Calculated properties

gas-phase reaction SiPh(OMe)3 → Si(OMe)3 + Ph / ωB97M(2)//PBE0-D3(BJ) (remark: not checked against measurements) / enthalpy of bond dissociation at 298 K: 455.8 kJ/mol
porous organosilicate glass (SiCOH) with two methyl groups to three Si (modelled as Si27C18O45H54), reaction Si-CH3 + H2 → Si-H + CH4 of one molecule with one Si-CH3 bond, mean over 3 typical bonds / rev-vdW-DF2 on r²SCAN+rVV10 geometries (remark: the same calculation in r2SCAN+rVV10 missed its lab check on reaction energies; the glass is a bond-switching model) / final-state energy relative to the free reactant molecule and pristine glass (by-product in the gas phase, negative if exoergic): 0.00 eV
bare α-Al2O3(0001), ordered monolayer of the phosphonic acid C6H6F9O3P (R-PO(OH)2 → RPO3H* + H*, R = 1H,1H,2H,2H-perfluorohexyl, H* on a surface anion), 2.56 molecules per nm², 1 per cell / r²SCAN+rVV10 on rev-vdW-DF2 geometries (remark: this kind of calculation missed its lab check; such changes were mostly too negative; protons moved, so the layer isn't quite the equation's product; includes a rearrangement of the surface) / vacuum level shift ΔE_vac on coating, excluding band bending: 0.56 eV
polar Pca2₁ Hf0.5Zr0.5O2 with cation-site Al and anion-site F fractions of 12.5% and 6.25% respectively, stress-free, one quasi-random Hf14Zr14Al4O60F4 cell / DFT-LDA (remark: a more distorted form of the stress-free polar phase is lower) / mean strain-clamped static permittivity, electronic plus ionic: 23.9 / εaa(0) at fixed strain, a being the long axis: 19.3 / static relative permittivity εr along the b axis at constant strain: 23.9 / εcc(0) at fixed strain, c being the polar axis: 28.6
gas-phase reaction Hf(NEtMe)4 → Hf(NEtMe)3 + NEtMe / r²SCAN-D4//PBE0-D3(BJ) (remark: not checked against measurements) / enthalpy of bond dissociation at 298 K: 363.4 kJ/mol
the gas-phase reaction Pt(CO)3(NH3) → Pt(CO)2(NH3) + CO / a collision-limit estimate on r²SCAN-D4//PBE0-D3(BJ) (remark: not checked against measurements) / log10 of the upper limit to the high-pressure-limit rate constant (s⁻¹) at 200 °C: 8.7 / log10 of the upper limit to the high-pressure-limit rate constant (s⁻¹) at 300 °C: 10.3 / log10 of the upper limit to the high-pressure-limit rate constant (s⁻¹) at 400 °C: 11.4
clean Si(001)-2x1, reaction PH3(g) → PH2* + H* (dissociative adsorption; PH2 goes to the Si atom and H to the C atom) at the two atoms of one dimer (bare Si and bare C), 2.36 nm² cell / RPBE//r²SCAN+rVV10 (remark: not checked against measurements) / product energy referenced to the separated reactants: -1.91 eV
loss of neutral CF3 from AsH2(CF3)⁻ to form AsH2⁻ in the gas phase / ωB97M-V//ωB97X-D3(BJ) (remark: not checked against measurements; the ion is at best metastable) / fragmentation energy at 0 K: 1.29 eV
dissociation step *CHCCHCHCCH → *CHCCHCHC + *CH on the (110) facet of W / rev-vdW-DF2 (remark: this method missed its lab check) / forward barrier Ea,fwd, referenced to the adsorbed reactant: 1.00 eV / energy of the activated complex relative to the reactant in the gas phase: -7.62 eV
alpha-quartz SiO2 in P3221, F on O's site next to P on Si's site, charge -1, spin 1/2, about C1 symmetry, nucleus: Si with 3 O at 1.67 to 1.71 Å, 1 F at 1.69 Å and 1 P at 2.47 Å, 2.47 Å from the atom with the most spin / DD-PBE0 on HSE06 geometries (remark: this charge is never the stable one) / Voronoi atomic spin population ρ: 0.257 electrons
amorphous In-Ga-Zn oxide (In:Ga:Zn = 1:3:6), O atom (bonded to 1 In, 1 Ga and 1 Zn; to 1 In, 1 Ga and 2 Zn without the defect; 2.65 Å from the defect) at interstitial H (charge -1; as H on metal; nearest metals Zn at 1.7 Å, Zn at 1.7 Å, Zn at 2.9 Å, Ga at 3.0 Å and Zn at 3.3 Å) / r2SCAN meta-GGA (remark: not checked against measurements; a learned potential made the glass; usually not the lowest form at this charge; includes a lasting rearrangement of the glass; without the cell's charged background, about 0.2 eV higher per unit of positive charge; with the core hole its sign may differ) / initial-state chemical shift of the O 1s binding energy from its mean in the defect-free film: -0.22 eV / initial-state chemical shift of the O 1s XPS binding energy from the same atom's defect-free value: -0.15 eV
Al(C2H5)2Cl* fragmentation step giving Al(C2H5)Cl* + C2H5* on an IrAl(110) slab with an Al/Ir mixed termination / RPBE//rev-vdW-DF2 / forward barrier Ea,fwd, referenced to the adsorbed reactant: 0.07 eV / energy of the activated complex relative to the reactant in the gas phase: -0.70 eV
reaction cyclo[CH2CH2CH2CH2CH2CH2]* → cyclo[CH2CH2CH2CH2CH2CH]* + H* on Al-terminated γ-TiAl(110) / harmonic transition-state theory on optB88-vdW//rev-vdW-DF2 (remark: the same calculation in rev-vdW-DF2 missed its lab check on barriers) / log10(kf/s⁻¹) at 200 °C: -2.7 / log10(kf/s⁻¹) at 300 °C: -0.1 / log10(kf/s⁻¹) at 400 °C: 1.7 / log10 of the reactive sticking coefficient at 300 °C: -11.2
isolated Ru adatom on Ru(0001) with 0.25 ML of Cu substituted into the surface layer / transition-state theory on PBEsol with r²SCAN+rVV10's prefactor (remark: not checked against measurements; the added element's arrangement is assumed) / rate constant k_hop(25 °C) per path, easiest direction: 4.8e-10 s⁻¹ / rate constant k_hop(100 °C) per path, easiest direction: 1.3e-05 s⁻¹ / rate constant k_hop(250 °C) per path, easiest direction: 1.5 s⁻¹ / rate constant k_hop(400 °C) per path, easiest direction: 910 s⁻¹
monoclinic HfO2 in P21/c, Mo on Hf's site, charge 0, spin 1, about C1 symmetry, nucleus: Hf with 7 O at 2.05 to 2.25 Å, 3.42 Å from the atom with the most spin / DD-PBE0 on HSE06 geometries (remark: hardly checked against measurements for such a metal; the isotropic part lacks core polarization) / Hf-177 isotropic HFCC: 7.01 MHz / ¹⁷⁷Hf dipolar HFC A_dip (A∥ = A_iso + 2A_dip): 0.31 MHz
gas-phase fragmentation reaction [AlH(OH)2]⁺ → [OH]⁺ + AlH(OH) / ωB97M-V//ωB97X-D3(BJ) (remark: not checked against measurements; a structure keeps a stray imaginary mode) / fragmentation energy at 0 K: 7.86 eV
isolated neutral Cu–Nb diatomic system, lowest electronic state found, relative to the separate atoms / scalar-relativistic PBE0 (remark: not checked against measurements) / potential energy of interaction with the atoms 0.7 Å apart: 553.5 eV / potential energy of interaction with the atoms 0.8 Å apart: 314.8 eV / potential energy of interaction with the atoms 0.9 Å apart: 187.8 eV / potential energy of interaction with the atoms 1 Å apart: 115.5 eV / potential energy of interaction with the atoms 1.1 Å apart: 71.83 eV / potential energy of interaction with the atoms 1.2 Å apart: 44.75 eV
bare (010) β-Ga2O3, surface Ga atom (bonded to 4 O; 0.4 Å below the surface's top heavy atom; one of 4 alike) / HSE06 ΔSCF on r²SCAN+rVV10 geometries (remark: its lab check passed, but had no case like this; the surface is metastable, as it has a lower form) / Ga 2p3/2 core-level shift with respect to the substrate line: 0.18 eV
the gas-phase dissociation FeS2 → FeS + S / ωB97M-V//ωB97X-D3(BJ) (remark: not checked against measurements; a ground state's spin is unsure; spin-contaminated) / dissociation energy at 0 K: 2.94 eV
V_O + H near the interface of a-Al2O3 on a-InGaZnO4, 2.5 Å into the amorphous InGaZnO4 from interface 2 / r2SCAN meta-GGA (remark: one site in one model; a nearby site is lower; a lower state of another sort isn't counted; the passivant doesn't stay bonded at the defect; not checked against measurements) / detachment energy of hydrogen as a free atom, with the charge state staying at +1: 3.98 eV
OH-covered Cu2O(100) (5.6 bridging OH per nm²), a model for native Cu oxide, HfCl4 adsorbed on a full inhibitor layer of (dimethylamino)trimethylsilane (bound by SiMe3(NMe2) + H* → SiC3H9* + C2H7N; 2.8 per nm²), less one molecule per cell,, 1.43 nm² cell / transition-state theory on r²SCAN+rVV10 (remark: not checked against measurements; with estimated vibrations) / Arrhenius E_des for intact molecular desorption at 250 °C: 1.73 eV / log10 of the pre-exponential for desorption of the adsorbed molecule without reaction, in s⁻¹, at 250 °C: 18.0 / log10 of the rate coefficient for molecular desorption in s⁻¹ at 150 °C: -2.6 / log10 of the rate coefficient for molecular desorption in s⁻¹ at 250 °C: 1.4 / log10 of the rate coefficient for molecular desorption in s⁻¹ at 350 °C: 4.0
P42/nmc-phase Hf0.5Zr0.5O2 whose cation sites are 9.38% Ni and whose O sites are 4.69% vacant, the vacancies compensating the dopant, stress-free, one quasi-random Zr15Hf14Ni3O61 cell / DFT-LDA (remark: the same calculation in r2SCAN+rVV10 missed its lab check; the tetragonal cell is distorted, and is tetragonal only on average) / mean strain-clamped static permittivity, electronic plus ionic: 29.4 / smallest principal component of the clamped static dielectric tensor: 21.1 / intermediate principal static κ at fixed strain: 30.9 / largest principal static dielectric constant at fixed strain: 36.1
gaseous InH(OiPr)⁻, anion of: hydrido(isopropoxo)indium / ωB97M-V//ωB97X-D3(BJ) / multiplicity of the electronic ground state: 1
Yb_Al at the 180° domain wall parallel to (10-10) in hexagonal wurtzite AlN, the zigzag inversion boundary IDB*, charge 0, one defect per 185 Å² of wall / LDA on r²SCAN+rVV10 geometries (remark: not checked against measurements) / binding energy between defect and domain wall, Eb > 0 for attraction: 0.074 eV / defect energy offset between the two domains, magnitude: 0.000 eV
glassy InGaZnO4, O atom (neighbours Ga at 1.91 Å (which has 5 O), In at 2.11 Å (5 O), In at 2.15 Å (6 O); 2.41 Å from the defect) at an O vacancy (charge 0; the missing O was bonded to 1 In and 3 Ga; nearest metals Ga at 1.8 Å, Ga at 2.3 Å, Ga at 2.3 Å, In at 2.4 Å and Ga at 3.6 Å), 1 eV broadening, energy scale calibrated to ZnO's measured peak / r²SCAN with a full core hole (remark: such values missed their lab check; a learned potential made the glass; it may ionize in a larger cell) / O K-edge XAS peak position (5th of 5 peaks): 544.9 eV
Cu(111) with adsorbed C2H2 and no other surface species or termination layer, coverage 1.14 per nm², intact / rev-vdW-DF2 (remark: the same calculation in r2SCAN+rVV10 missed its lab check) / adsorption energy, defined as E(adsorbate/surface) − E(surface) − E(free adsorbate): -1.47 eV
layered hexagonal phase of Al0.75Sc0.25N with a gallium cation fraction of 16.7%, constrained to stay flat, clamped to the wurtzite phase's (0001) plane at -3% biaxial strain, one quasi-random Al28Sc12Ga8N48 cell / HSE06 on r²SCAN+rVV10 geometries (remark: not checked against measurements) / energy difference from the wurtzite film, E − E_film(wurtzite): 566.7 meV per formula unit
the first transition state in the aqueous cleavage of the Sn-O bond of Sn(OH)3-OSn(OH)3 (a cluster model of SnO2) by HF2⁻, 3 further explicit waters, etchant at 1 mol/L, a path on which the metal first binds the new group; at this point: Sn-F forms and H transfer / ωB97M-V/SMD//B3LYP-D4 / Wiberg index of the scissile Sn–O bond to the leaving group: 0.46 / q_IAO(central Sn): 1.97 e / leaving-oxygen IAO charge: -0.87 e / Sn-F Wiberg bond order (forming bond): 0.04
amorphous phase of In-Ga-Zn-O with 1:2:1 cation stoichiometry, Ga atom (neighbours O at 1.86, 1.94, 1.97 and 2.14 Å; H at 1.61 Å; nearest metal Ga at 2.94 Å; 1.61 Å from the defect) at an O vacancy holding one H (charge +1; as H on metal; the missing O was bonded to 3 Ga; nearest metals Ga at 1.9 Å, Ga at 2.3 Å, Ga at 2.3 Å, Zn at 2.5 Å and Ga at 3.4 Å) / LAK ΔSCF on r²SCAN geometries (remark: not checked against measurements; a learned potential made the glass; without the cell's charged background, about 0.2 eV higher per unit of positive charge) / Ga 2p core-level binding energy shift relative to the Ga average in the defect-free film: -0.30 eV
Si(100)-(2×1), with one Cl on each dimer atom, etch step (*Si)SiCl3 → *SiCl + SiCl2(g) (SiCl2 leaving; once the site has reacted with 2 HCl), 1.18 nm² cell / transition-state theory on ωB97M-V//r²SCAN+rVV10 with a CCSD(T) cluster correction (remark: r2SCAN+rVV10 missed its lab check on barriers; includes the strain of a crowded layer) / log10[k(25 °C)/s⁻¹] for crossing the barrier: -19.4 / log10[k(250 °C)/s⁻¹] for crossing the barrier: -5.4 / log10[k(600 °C)/s⁻¹] for crossing the barrier: 2.0
CuAu-ordered Ga0.5Al0.5As, copper on the gallium site (Cu_Ga), an ordered alloy / DD-RSH-CAM (remark: may be too deep; this method missed its lab check on levels) / emission FWHM at 300 K for hole capture in charge state -2: 0.22 eV
Ru_6 cluster on a 1T-PtSe2 monolayer, lowest flat-lying form / r²SCAN+rVV10 (remark: the flat form isn't level) / minimum Ru–Ru distance within the cluster: 2.33 Å / minimum distance to surface Se atoms: 2.28 Å / net atomic charge summed over the cluster, Bader method: 0.86 e / cluster-projected net spin moment, Hirshfeld scheme: 2.5 Bohr magnetons / cluster–substrate binding energy excluding the relaxation of the detached cluster (positive = bound): 7.34 eV